Computed values

We ran DD-r2SCANH on α-calcium pyrophosphate and found that its DD-r2SCANH minimum direct gap minus fundamental gap is 0.00 eV.
When gamma-magnesium orthosilicate is calculated with DD-r2SCANH, the DD-r2SCANH minimum direct gap minus fundamental gap is 0.02 eV.
When LiSiBO₄ (Pc) is calculated with DD-r2SCANH, the DD-r2SCANH minimum direct gap minus fundamental gap is 0.15 eV.
We ran DD-r2SCANH with spin-orbit coupling on CsLiWO4 (C2221) and found that its DD-r2SCANH minimum direct gap minus fundamental gap is 0.00 eV.
When Ba3V2O8 (R-3m) is calculated with DD-r2SCANH with spin-orbit coupling, the DD-r2SCANH minimum direct gap minus fundamental gap is 0.18 eV.
We ran DD-r2SCANH with spin-orbit coupling on Zn2GaAl3O8 (R-3m) and found that its DD-r2SCANH minimum direct gap minus fundamental gap is 0.00 eV.
When Cu₅In₂Al₃O₁₀ (P1̄) is calculated with DD-r2SCANH with spin-orbit coupling, the DD-r2SCANH minimum direct gap minus fundamental gap is 0.12 eV.
We ran DD-r2SCANH with spin-orbit coupling on CsBi2F7 (C2/c) and found that its DD-r2SCANH minimum direct gap minus fundamental gap is 0.06 eV.
When Be9Te6Se2Br2 (Pmm2) is calculated with DD-r2SCANH with spin-orbit coupling, the DD-r2SCANH minimum direct gap minus fundamental gap is 0.00 eV.
We ran DD-r2SCANH with spin-orbit coupling on 9R perovskite barium metasilicate and found that its DD-r2SCANH minimum direct gap minus fundamental gap is 0.27 eV.
We ran DD-r2SCANH with spin-orbit coupling on SrCu2O2 (I41/amd) and found that its DD-r2SCANH minimum direct gap minus fundamental gap is 0.00 eV.
We ran DD-r2SCANH with spin-orbit coupling on cubic rubidium magnesium fluoride and found that its DD-r2SCANH minimum direct gap minus fundamental gap is 0.04 eV.
When Tl₂Cu₂SiS₄ (Ibam) is calculated with DD-r2SCANH with spin-orbit coupling, the DD-r2SCANH minimum direct gap minus fundamental gap is 0.32 eV.
We ran DD-r2SCANH on V₂Si₂O₉ (Cm) and found that its DD-r2SCANH minimum direct gap minus fundamental gap is 0.02 eV.
When SrCa3O4 (Pm-3m) is calculated with DD-r2SCANH with spin-orbit coupling, the DD-r2SCANH minimum direct gap minus fundamental gap is 0.00 eV.
We ran DD-r2SCANH with spin-orbit coupling on ilmenite-type TiSnO3 (R-3) and found that its DD-r2SCANH minimum direct gap minus fundamental gap is 0.39 eV.
When PbAs2O6 (P63/mcm) is calculated with DD-r2SCANH with spin-orbit coupling, the DD-r2SCANH minimum direct gap minus fundamental gap is 0.32 eV.
When NaTaO₃ (sodium tantalate) (R3̄) is calculated with DD-r2SCANH with spin-orbit coupling, the DD-r2SCANH minimum direct gap minus fundamental gap is 0.04 eV.
When layered LiRhO2 (R-3m) is calculated with DD-r2SCANH with spin-orbit coupling, the DD-r2SCANH minimum direct gap minus fundamental gap is 0.03 eV.
When MgTeF6 (R-3) is calculated with DD-r2SCANH with spin-orbit coupling, the DD-r2SCANH minimum direct gap minus fundamental gap is 0.02 eV.
When TlBiO₂ (P2/c) is calculated with DD-r2SCANH with spin-orbit coupling, the DD-r2SCANH minimum direct gap minus fundamental gap is 0.12 eV.
We ran DD-r2SCANH with spin-orbit coupling on Y₃O₄Br (Cmcm) and found that its DD-r2SCANH minimum direct gap minus fundamental gap is 0.00 eV.
When barytocalcite barium calcium carbonate is calculated with DD-r2SCANH with spin-orbit coupling, the DD-r2SCANH minimum direct gap minus fundamental gap is 0.13 eV.
We ran DD-r2SCANH with spin-orbit coupling on Bi₂MgGeO₆ (R3) and found that its DD-r2SCANH minimum direct gap minus fundamental gap is 0.12 eV.
When CsReO₄ (cesium perrhenate) (I4₁/a) is calculated with DD-r2SCANH with spin-orbit coupling, the DD-r2SCANH minimum direct gap minus fundamental gap is 0.00 eV.
When NaLiBa2V2O8 (P-3m1) is calculated with DD-r2SCANH with spin-orbit coupling, the DD-r2SCANH minimum direct gap minus fundamental gap is 0.00 eV.
When TlCaP3O9 (P-6c2) is calculated with DD-r2SCANH with spin-orbit coupling, the DD-r2SCANH minimum direct gap minus fundamental gap is 0.22 eV.
We ran DD-r2SCANH with spin-orbit coupling on CsLi2F3 (P4/mmm) and found that its DD-r2SCANH minimum direct gap minus fundamental gap is 0.10 eV.
When ZnSO4 (Cmcm) is calculated with DD-r2SCANH with spin-orbit coupling, the DD-r2SCANH minimum direct gap minus fundamental gap is 0.43 eV.
We ran DD-r2SCANH with spin-orbit coupling on TaReO₆ (R3̄) and found that its DD-r2SCANH minimum direct gap minus fundamental gap is 0.06 eV.